Calculated properties

Crystal; Symmetry; System; Method; Remark; Energy of substitution [eV]
hexagonal MgFe6P4; P-6m2; O atom occupying a P lattice site (6-fold site), 1 in 12; TM; doubtful: it includes the strain energy of another functional's geometry; 1.4
monoclinic RbPO3; P21/c; Cs atom occupying a Rb lattice site, 1 in 8; HSE06; -; 0.0
Ga5As3Sb2; Cm; Te substituting for Sb, 1 in 6; LDA; doubtful: it includes the strain energy of another functional's geometry; 0.3
monoclinic V5S8; C2/m; Re atom occupying a S lattice site (site 1 of 3), 1 in 16; r²SCAN+D3(BJ); doubtful: it includes the strain energy of another functional's geometry; 4.4
tetragonal Ba3Ta2O7; I4/mmm; Y atom occupying a Ta lattice site, 1 in 4; HSE06; doubtful: it includes the strain energy of another functional's geometry; -3.2
tetragonal AgGaTe2; I-42d; Ge atom occupying a Ga lattice site, 1 in 8; HSE06; -; 1.7
famatinite-type Cu3AsSe4; -; Cl atom occupying a Se lattice site, 1 in 16; r2SCAN; -; -0.8
cubic Ba2TiSnO6; Fm-3m; K atom occupying a Ba lattice site, 1 in 8; PBEsol; -; 4.4
YPd5Ga; P4/mmm; Al substituting for Ga, 1 in 4; r²SCAN+SOC; -; -0.4
Hf6VAs2; P31m; Ta substituting for Hf (12-fold site), 1 in 18; r2SCAN; -; 0.1
Ag2HPS4; P1; As substituting for P, 1 in 4; LDA; doubtful: it includes the strain energy of another functional's geometry; 1.1
hexagonal Ti3SiN2; P63/mmc; Sn atom occupying a Si lattice site, 1 in 8; PBEsol; -; 0.9
D019 MoIr3; -; Cu atom occupying a Mo lattice site, 1 in 6; HSE06; -; 1.4
triclinic SrAu3Si2; P-1; Al atom occupying a Si lattice site (6-fold site), 1 in 8; BLYP; doubtful: it includes the strain energy of another functional's geometry; -1.0
In5Ga2Sn4; C2/m; Pb substituting for Sn (8-fold site), 1 in 12; r2SCAN; -; -0.1
orthorhombic Al4CO4; Cmc21; Ge atom occupying a C lattice site, 1 in 6; r2SCAN; -; 3.0
Y4SiAs2Se; I-4m2; P substituting for As (site 2 of 2), 1 in 8; HSE06; -; -0.1
L12 Ni3Ge; -; Re atom occupying a Ni lattice site, 1 in 24; PET-OMat-S (machine-learned potential); -; 1.5
filled skutterudite BaPt4Ge12; -; Al atom occupying a Pt lattice site, 1 in 8; PET-MAD-S 1.6 (machine-learned potential); -; 1.7
La2Fe3; P-3m1; Mo substituting for Fe (6-fold site), 1 in 18; PET-OMat-S (machine-learned potential); -; 0.5
orthorhombic Y5Ru2Ga; Fmmm; Ge atom occupying a Ga lattice site, 1 in 4; HSE06; -; -0.5
W3B2; P4/mbm; P substituting for B, 1 in 12; PBEsol; -; 1.4
CsCl-type RuSi; -; Rh atom occupying a Si lattice site, 1 in 16; MS-PBEl; -; 2.2
monoclinic SiTe2; C2/c; B atom occupying a Si lattice site, 1 in 12; BEEF-vdW; doubtful: it includes the strain energy of another functional's geometry; 1.5
Ti2AlSn; P4/mmm; Hf substituting for Ti, 1 in 16; OFR2; doubtful: it includes the strain energy of another functional's geometry; 0.2
cubic WMn2Si; Fm-3m; Ta atom occupying a W lattice site, 1 in 8; r2SCAN; -; -0.5
Z phase (NbCrN); -; B atom occupying a N lattice site, 1 in 8; PET-OMAD-S (machine-learned potential); -; 2.3
triclinic BaBi2F12; P-1; Cl atom occupying a F lattice site (site 4 of 6), 1 in 24; r²SCAN+D3(BJ)-ATM; -; 1.7
hexagonal Y3MnAl3Si2; P-62m; Sc atom occupying an Y lattice site, 1 in 9; r2SCAN; "not the ground state; doubtful: it includes the strain energy of another functional's geometry"; 0.2
MgSc3S; Pm-3m; Fe substituting for Mg, 1 in 8; BLYP; doubtful: it includes the strain energy of another functional's geometry; 1.0
triclinic In4As3Sb; P1; Se atom occupying a Sb lattice site, 1 in 4; LDA; doubtful: it includes the strain energy of another functional's geometry; -0.4
hexagonal TiNb2N3; P-6m2; P atom occupying a N lattice site (next to 6 Nb), 1 in 12; r²SCAN+D3(BJ)-ATM+SOC; -; 3.2